Calculated properties

crystal & system & method & d$_{avg}$(Sc–C) [Å] & closest approach of carbon and hydrogen atoms in different molecules [Å] & shortest intermolecular d(C···C) [Å] & shortest intermolecular d(H···H) [Å] \\
\hline
solid Sc(C5Me5)2(allyl) & hypothetical molecular crystal isostructural with its lutetium counterpart, space group I$\bar{4}$, 4 formula units per primitive cell & rev-vdW-DF2 & 2.518 & 2.54 & 3.33 & 2.28 \\